compound; symmetry; functional; resistivity times mean free path along worst axis [×10⁻¹⁶ Ω m²]
Sc8ZrN6; R-3; r2SCAN; 79.9
hexagonal PdCu6Sn; P-6m2, no. 187; r2SCAN; 13.9
hexagonal La3PdCu2In3; P-62m, no. 189; r2SCAN; 37.7
Ta4Ni9Cu3; Pmm2; r2SCAN; 18.1
tetragonal Cr3CoIr4; I4/mmm, no. 139; r2SCAN; 26.8
orthorhombic NbFeRuIr; Pmmm, no. 47; r2SCAN; 13.3
hexagonal CaPt2In; P63/mmc, no. 194; r2SCAN; 19.1
monoclinic MnTa2Te4; C2/m, no. 12; r2SCAN; 125